ilmenite NiTiO3 (space group R-3), -1.5% uniaxial strain along [0001] / DFT-PBEsol (remark: not the ground state) / lowest optical phonon frequency at Γ (imaginary shown as negative) 197.2 cm^-1
monoclinic ScInSb2Se2Te4 (space group Pm) / rVV10 / lowest optical phonon frequency at Γ (imaginary shown as negative) 34.73 cm^-1